When K2 Sb6 Sn2 Zn3 (I-43m, #217) is calculated with HSE, the calculated band gap Eg is 0.88 eV. When As2 Fe4 Mn5 Se5 (C2/m, #12) is calculated with r²SCAN, the volume is 17.8 Å³/atom.